Computed values

[PBEsol] IrPtSi2(100) slab (Pmn21, No. 31), thickness t = 5.3 Å: mean NN distance = 2.348 Å, film thickness (nucleus to nucleus) = 3.394 Å, shortest interatomic distance = 2.319 Å
[r²SCAN] orthorhombic PtSi (Pnma), (100) surface, 13.9 Å film: mean NN distance = 2.389 Å, film thickness (nucleus to nucleus) = 13.11 Å, shortest interatomic distance = 2.334 Å
[PBE] orthorhombic dicobalt silicide(010) slab, thickness t = 5.6 Å: mean NN distance = 2.311 Å, film thickness (nucleus to nucleus) = 3.885 Å, shortest interatomic distance = 2.281 Å
[r²SCAN] IrCoGeSi(001) slab (P21, No. 4), thickness t = 4.7 Å: mean NN distance = 2.304 Å, film thickness (nucleus to nucleus) = 2.818 Å, shortest interatomic distance = 2.227 Å
[PBEsol] CoCuAl2 (Pmn21), (100) surface, 4.1 Å film: mean NN distance = 2.391 Å, film thickness (nucleus to nucleus) = 2.520 Å, shortest interatomic distance = 2.372 Å
[PBEsol] Ag2CuSn(010) slab (Pm, No. 6), thickness t = 6.9 Å: mean NN distance = 2.735 Å, film thickness (nucleus to nucleus) = 4.914 Å, shortest interatomic distance = 2.629 Å
[PBE+D3(BJ)] CuTeBr (Fddd), sheet, 2 layers: mean NN distance = 2.497 Å, vertical distance between the top and bottom atoms = 8.738 Å, mean interlayer spacing ⟨d⟩ = 5.566 Å
[PBEsol] hcp lanthanum(10-10) slab, thickness t = 9.5 Å: mean NN distance = 3.556 Å, film thickness (nucleus to nucleus) = 7.220 Å, shortest interatomic distance = 3.552 Å
[PBE+D3(BJ)] TaWS4 (C2/m, No. 12), 2D sheet, 2-layer-thick film: mean NN distance = 2.424 Å, vertical distance between the top and bottom atoms = 9.154 Å, mean interlayer spacing ⟨d⟩ = 5.993 Å
[PBE] Mg2CdZnO4(010) slab (Amm2, No. 38), thickness t = 4.0 Å: mean NN distance = 1.942 Å, film thickness (nucleus to nucleus) = 2.895 Å, shortest interatomic distance = 1.897 Å
[PBE] hexagonal lanthanum chloride(0001) slab (P63/m, No. 176), thickness t = 6.6 Å: mean NN distance = 2.804 Å, film thickness (nucleus to nucleus) = 4.707 Å, shortest interatomic distance = 2.745 Å
[PBE] gallium nitride (GaN), (10-10) surface plane, thickness t = 8.4 Å: mean NN distance = 1.893 Å, film thickness (nucleus to nucleus) = 6.479 Å, shortest interatomic distance = 1.830 Å
[PBEsol] indium nitride (InN), (11-20) surface plane, thickness t = 7.1 Å: mean NN distance = 2.094 Å, film thickness (nucleus to nucleus) = 5.386 Å, shortest interatomic distance = 2.058 Å
[PBE] MnZnOS(11-20) slab (P3m1, No. 156), thickness t = 5.5 Å: mean NN distance = 2.036 Å, film thickness (nucleus to nucleus) = 4.223 Å, shortest interatomic distance = 1.899 Å
[PBEsol] gallium arsenide (GaAs), (110) surface plane, thickness t = 8.0 Å: mean NN distance = 2.449 Å, film thickness (nucleus to nucleus) = 6.561 Å, shortest interatomic distance = 2.435 Å
[PBEsol] InGaSbAs (R3m), (11-20) surface, 10.8 Å film: mean NN distance = 2.542 Å, film thickness (nucleus to nucleus) = 9.197 Å, shortest interatomic distance = 2.429 Å